Calculations on an undercoordinated Si atom with two Si neighbours and one O neighbour near the interface of an Al-doped HfO2/SiO2 stack on Si(001) (0.4 Å into the Si from interface 4, the lower (001) face of Si against SiO2, total charge 0, reaction: Si• + H2 → Si-H + H) with r2SCAN + transition-state theory with a kT/h prefactor (remark: one path at one site in one model; the released atom ends up bonded, not free; an end point may not be fully relaxed; more than one step, with one saddle converged; the path dips below its start; the reactants have a lower arrangement; the same calculation in HSE06 missed its lab check) yield a log10 of the zero-point-corrected forward rate per second (at 125 °C) of 5.1 and a log10 of the zero-point-corrected forward rate per second (at 400 °C) of 8.5. Calculations on a surface Zn atom (bonded to O and 2 F, and to O of the adsorbate; 0.9 Å below the adsorbate-free surface's top heavy atom) beside intact adsorbed EtOH on fluorinated wurtzite ZnO(10-10) with 11.9 F per nm² (coverage 0.75 × 10¹⁴ cm⁻²) with r2SCAN ΔSCF on r2SCAN+rVV10 geometries (remark: its lab check passed, but had no case like this; the surface is metastable, as it has a lower form; its calibration, in a metal, may not carry over) yield a core-level Zn 2p3/2 binding energy (from the vacuum level of the adsorbate-free surface, calibrated to one measured line) of 1027.85 eV. Calculations on the gas-phase ion-pair formation e⁻ + SiF3(NHtBu) → SiF2(NHtBu)⁺ + F⁻ + e⁻ with CCSD(T)//ωB97X-D3(BJ) (remark: not checked against measurements) yield a thermochemical threshold energy at 0 K of 10.75 eV. With r2SCAN + transition-state theory with a kT/h prefactor, we obtain for V_O near the SiO2/relaxed Si0.25Ge0.75(001) interface (0.1 Å into the Si0.25Ge0.75 from interface 1, total charge 0, reaction: Si-Si + H2 → Si-H + H-Si) (remark: one path at one site in one model; may include a change elsewhere in the stack; the reactants have a lower arrangement; not checked against measurements) a log10 of the zero-point-corrected forward rate per second (at 125 °C) of -14.7 and a log10 of the zero-point-corrected forward rate per second (at 400 °C) of -3.2. Calculations on a Ga atom (neighbours O at 1.84, 1.85 and 1.92 Å; H at 1.55 Å; nearest metal Ga at 2.99 Å; 1.55 Å from the defect) at an O vacancy holding one H (charge -1; as H on metal; the missing O was bonded to 1 In, 1 Ga and 1 Zn; nearest metals Ga at 1.7 Å, In at 2.2 Å, Zn at 2.4 Å, Zn at 3.1 Å and Zn at 3.2 Å) in amorphous In-Ga-Zn oxide (In:Ga:Zn = 1:1:2) with r2SCAN ΔSCF (remark: not checked against measurements; a learned potential made the glass; it may ionize in a larger cell; metals trap two of the electrons, and in HSE06 such forms are almost never as stable as charge +1; without the cell's charged background, about 0.2 eV higher per unit of positive charge) yield a core-level Ga 2p binding-energy shift (relative to its element's mean in the defect-free film) of -0.16 eV. Calculations on the etch step (*O)3Si(OH) + HF(g) + NH3(g) → (*O)3SiF + H2O(g) + NH3(g) (HF replacing OH, with NH3 as the proton's relay) on silanol-terminated alpha-cristobalite SiO2 (101) surface, 4.9 OH nm⁻², all single silanols (surface area of 1.63 nm² per cell) with ωB97M-V//r2SCAN+rVV10 with a CCSD(T) cluster correction (remark: r2SCAN+rVV10 missed its lab check on barriers; a higher saddle may lie on the way; other bonds change too; the saddle covers only a later part of the step) yield an activation barrier (from the adsorbed state) of 1.01 eV and an overall barrier (largest rise from any state to a later one, desorption included) of 1.15 eV. Calculations on an O atom (bonded to 2 Ga and 1 Zn; 2.82 Å from the defect) at interstitial H (charge -1; as H on metal; nearest metals Ga at 1.6 Å, Zn at 1.8 Å, Ga at 2.9 Å, Ga at 3.2 Å and Zn at 3.2 Å) in amorphous Ga-Zn oxide (Ga:Zn = 2:1) with r2SCAN (remark: such values missed their lab check; a learned potential made the glass; usually not the lowest form at this charge) yield a quadrupole coupling C_Q of ¹⁷O of 5.09 MHz and a field-gradient asymmetry η of 0.31. With HSE06, we obtain for an added N atom (bonded to 1 Si at 1.70 Å, 2 Zn at 1.95 to 2.20 Å and 1 In at 2.13 Å; 0.3 Å into the amorphous InGaZnO4 from the interface) at an O vacancy with 2 N in place of 2 O beside it (charge 0; 1.0 Å into the amorphous InGaZnO4 from the interface) in a stack of a-SiO2-coated a-InGaZnO4 (remark: one small model of the interface; includes a wider rearrangement of the stack) an intrinsic-atomic-orbital (IAO) charge of N (ground state) of -1.34 e.